Computed values

HISS run on In₃SeF₇, V_F× (site 1 of 3) in a sheet, 33-atom cell finished: computed widest gap in the density of states around EF = 4.294 eV, highest spin magnetic moment among all atomic sites = 0.052 μB